DFT results

[r²SCAN] amorphous Fe76P15B9 (remark: a learned potential made the glass): density = 7.10 g/cm³